Computed values

| Compound | Case | Functional | Remark | Band centre of the lowest spin-minority V d band within the conduction band, measured from the valence band maximum [eV] | Bottom edge of the lowest V d level (minority spin) in the CB relative to the VBM [eV] | Upper band edge of the lowest minority-channel V d state in the conduction band relative to the VBM [eV] | Filling fraction of the lowest-lying minority-spin V d state in the conduction band [%] | Localization on V of the lowest minority-spin V d level in the CB [%] |
|---|---|---|---|---|---|---|---|---|
| β-Ga2O3 (C2/m) with V on 8.33% of the Ga sites (3.2×10²¹ cm⁻³) | periodic array of neutral dopants, site beside 6 O, at the undoped r2SCAN lattice, no spin-orbit coupling | r²SCAN | not checked against measurements | 4.66 | 4.52 | 4.88 | 0.0 | 83 |